DFT results

Within HSE06-D3(BJ) on r2SCAN+rVV10 geometries, a bilayer of WSSe (S-W-Se from the bottom) on WSSe (Se-W-S from the bottom) in AbA AbA stacking (stacking notation starts at the bottom, capitals mark anions) (remark: not checked against measurements; sensitive to the layer spacing, which this method didn't relax) is found to have a relative energy with respect to AbA BcB stacking of 132.69 meV per unit cell.

a bilayer of H-MoSTe (S-Mo-Te from the bottom) on WSe2 midway between AbA BcB and AbA CaC stacking (stacking written from the bottom layer up, anion sites capitalized, lattice mismatch fully accommodated by strain) was studied in RPA@PBEsol on r2SCAN+rVV10 geometries (remark: not checked against measurements; sensitive to the layer spacing, which this method didn't relax), where its relative energy with respect to AbA BcB stacking equals 19.27 meV per unit cell.

Within LDA, an R-type WS2 homobilayer with AbA AbA stacking (under +4% biaxial strain, stacking listed bottom to top, anions in uppercase) (remark: not checked against measurements) is found to have a relative energy with respect to AbA BcB stacking of 74.73 meV per unit cell and an interlayer gap Δz between the interfacial atomic planes of 3.664 Å.

Within rev-vdW-DF2, the H-WSTe/WSe2 heterobilayer with AbA CaC stacking (top layer Te-W-S from the bottom up) (stacking written from the bottom layer up, anion sites capitalized, lattice mismatch fully accommodated by strain) (remark: not checked against measurements; sensitive to the choice of valence shells) is found to have a relative energy with respect to AbA BcB stacking of -8.09 meV per unit cell and an interlayer gap Δz between the interfacial atomic planes of 3.356 Å.

a bilayer of WSSe (Se-W-S from the bottom) on MoSSe (Se-Mo-S from the bottom) with its upper layer shifted 7/12 of the cell's long diagonal from AbA AbA stacking (sites lettered from the bottom, anions in capitals, strained to a common lattice, AbA BcB is at 1/3) was studied in r2SCAN+rVV10 (remark: not checked against measurements), where its relative energy with respect to AbA BcB stacking equals 2.88 meV per unit cell, its interlayer gap Δz between the interfacial atomic planes equals 3.236 Å and its potential step (top vacuum minus bottom vacuum) equals -1313.3 mV.

Within HSE06-D3(BJ) on r2SCAN+rVV10 geometries, a parallel bilayer of MoS2 midway between AbA BcB and AbA CaC stacking (at -4% biaxial strain, sites lettered from the bottom, anions in capitals) (remark: not checked against measurements; sensitive to the layer spacing, which this method didn't relax) is found to have a relative energy with respect to AbA BcB stacking of 21.62 meV per unit cell.

Within HSE06-D3(BJ) on r2SCAN+rVV10 geometries, a bilayer of WSSe (Se-W-S from the bottom) on WSe2 in AbA AbA stacking (stacking written from the bottom layer up, anion sites capitalized, lattice mismatch fully accommodated by strain) (remark: not checked against measurements; sensitive to the layer spacing, which this method didn't relax) is found to have a relative energy with respect to AbA BcB stacking of 131.82 meV per unit cell.

a bilayer of MoSSe (S-Mo-Se from the bottom) on WSe2 with its upper layer shifted 1/6 of the cell's long diagonal from AbA AbA stacking (sites lettered from the bottom, anions in capitals, strained to a common lattice, AbA BcB is at 1/3) was studied in r2SCAN+rVV10 (remark: not checked against measurements), where its relative energy with respect to AbA BcB stacking equals 48.82 meV per unit cell, its interlayer gap Δz between the interfacial atomic planes equals 3.519 Å and its potential step (top vacuum minus bottom vacuum) equals 636.0 mV.

Within rev-vdW-DF2, a parallel bilayer of WSe2 in AbA AbA stacking (at -2% biaxial strain, sites lettered from the bottom, anions in capitals) (remark: not checked against measurements; sensitive to the choice of valence shells) is found to have a relative energy with respect to AbA BcB stacking of 67.57 meV per unit cell and an interlayer gap Δz between the interfacial atomic planes of 3.788 Å.

a parallel bilayer of H-MoTe2 midway between AbA BcB and AbA CaC stacking (under -2% biaxial strain, stacking listed bottom to top, anions in uppercase) was studied in HSE06-D3(BJ) on r2SCAN+rVV10 geometries (remark: not checked against measurements; sensitive to the layer spacing, which this method didn't relax), where its relative energy with respect to AbA BcB stacking equals 38.13 meV per unit cell.